Simulation summary

At the rev-vdW-DF2 level, atomic H adsorbed on Al-terminated θ-CuAl2(001) precovered with 2.2 Me-amd per nm² (1.83 nm² cell, Me-amd: N,N'-dimethylacetamidinate) (remark: the layer has a lower arrangement that the search missed) shows a net Bader charge on the adsorbate of -0.71 e, a work function change on adsorption of 0.09 eV and a highest harmonic wavenumber of the adsorbate of 1615 cm-1. At the rev-vdW-DF2 level, IrCp(CO)2 adsorbed on Ir(111) precovered with 1.9 (Cp) per nm² (1.61 nm² cell) (remark: an adsorbate's ring lies on the surface, and has nearly left its metal; the layer has a lower arrangement that the search missed) shows a net Bader charge on the adsorbate of -0.55 e, a work function change on adsorption of 0.28 eV and a highest harmonic wavenumber of the adsorbate of 3066 cm-1. According to rev-vdW-DF2, Cl* on Si-terminated tetragonal WSi2(112) pre-covered with 4.8 Cl nm⁻² (1.24 nm² cell) (remark: the surface itself rearranges) has a net Bader charge on the adsorbate of -0.67 e, a work function change on adsorption of -0.16 eV and a highest harmonic wavenumber of the adsorbate of 268 cm-1. At the rev-vdW-DF2 level, the SiF/Rh(100) adsorption system shows a net Bader charge on the adsorbate of 0.61 e, a work function change on adsorption (one adsorbate per 1.16 nm²) of 0.28 eV and a highest harmonic wavenumber of the adsorbate of 853 cm-1. At the rev-vdW-DF2 level, surface-bound AlH(CH3) on aluminum-terminated Ni2Al3(10-11) shows a net Bader charge on the adsorbate of -0.39 e, a work function change on adsorption (one adsorbate per 1.21 nm²) of 0.20 eV and a highest harmonic wavenumber of the adsorbate of 3013 cm-1. According to r2SCAN+rVV10, MoO2Cl2 on a (2×2)-O overlayer at fcc hollows on Pt(111), θ_O = 1/4 ML (coverage 0.94 per nm², intact) (remark: the program warned about an electronic state; a bond of the surface opens) has a net Bader charge on the adsorbate of 0.04 e and a work function change on adsorption of 0.31 eV. At the rev-vdW-DF2 level, NH3 on the (321) surface of molybdenum precovered with 1.2 C6H6 species per nm² (1.67 nm² cell) shows a net Bader charge on the adsorbate of 0.03 e, a work function change on adsorption of -0.35 eV and a highest harmonic wavenumber of the adsorbate of 3430 cm-1. At the r2SCAN+rVV10 level, hexafluoroacetylacetone (enol) adsorbed on a free monolayer of WSe2 (coverage 0.66 per nm², intact) shows a net Bader charge on the adsorbate of -0.07 e and a vacuum level shift on adsorption of 0.04 eV.